Simulation summary

According to PET-MAD-S 1.6 (machine-learned potential), InLaCa₂N (space group P4/mmm) has a Voigt–Reuss–Hill shear modulus of 38.77 GPa, a Young's modulus (Voigt–Reuss–Hill average) of 95.67 GPa, a c11 of 95.18 GPa, a c12 of 35.77 GPa, a c13 of 39.02 GPa and a c33 of 126.2 GPa.
At the PET-MAD-S 1.6+D3(BJ) (machine-learned potential) level, I₄BrF₃ (space group Imm2) shows a Voigt–Reuss–Hill shear modulus of 4.88 GPa, a Young's modulus (Voigt–Reuss–Hill average) of 12.42 GPa, a highest Gamma-point phonon wavenumber of the calculated cell of 429.2 cm^-1, an energy relative to the composition-weighted average of IBr and IF in their Cmcm forms of -3.387 meV/atom, a ν (Hill average) of 0.271 and a polycrystalline longitudinal sound velocity of 1.884 km/s.
At the GGA-PBEsol level, HfZr2SnO8 (space group P-42m) shows a Voigt–Reuss–Hill shear modulus of 55.76 GPa, a Young's modulus (Voigt–Reuss–Hill average) of 154.7 GPa, a c11 of 383.2 GPa, a c12 of 143.9 GPa and a c13 of 158.4 GPa.
At the PET-OMAD-S (machine-learned potential) level, Zn₄CdTe₅ (space group R3m) shows a Voigt–Reuss–Hill shear modulus of 20.64 GPa, a Young's modulus (Voigt–Reuss–Hill average) of 53.92 GPa, a c11 of 77.23 GPa, a c12 of 31.61 GPa, a c13 of 28.28 GPa and a c33 of 86.66 GPa.
According to SevenNet-0 (machine-learned potential), GaSc₂YN₄ (space group Pm) has a Voigt–Reuss–Hill shear modulus of 47.78 GPa, a Young's modulus (Voigt–Reuss–Hill average) of 127.0 GPa, a ν (Hill average) of 0.329, a polycrystalline longitudinal sound velocity of 6.471 km/s, an isotropic aggregate VS of 3.266 km/s and an elastic Debye temperature θD of 451.1 K.
At the SevenNet-0 (machine-learned potential) level, HfCuZn6 (space group P4/mmm) (remark: doubtful: it relaxed to a cell whose proportions differ from the given one's by over 8%) shows a Voigt–Reuss–Hill shear modulus of 19.53 GPa, a Young's modulus (Voigt–Reuss–Hill average) of 55.22 GPa, a c11 of 134.1 GPa, a c12 of 102.6 GPa, a c13 of 93.89 GPa and a c33 of 119.9 GPa.
At the PET-OMAD-S (machine-learned potential) level, Al₂PSb (space group R-3m) shows a Voigt–Reuss–Hill shear modulus of 34.75 GPa, a Young's modulus (Voigt–Reuss–Hill average) of 91.01 GPa, a ν (Hill average) of 0.309, a polycrystalline longitudinal sound velocity of 5.302 km/s, an isotropic aggregate VS of 2.785 km/s and an elastic Debye temperature θD of 346.6 K.
At the PET-OMat-S (machine-learned potential) level, GaCdAgSe₃ (space group Cm) shows a Voigt–Reuss–Hill shear modulus of 15.87 GPa, a Young's modulus (Voigt–Reuss–Hill average) of 42.74 GPa, a ν (Hill average) of 0.347, a polycrystalline longitudinal sound velocity of 3.555 km/s, an isotropic aggregate VS of 1.721 km/s and an elastic Debye temperature θD of 191.4 K.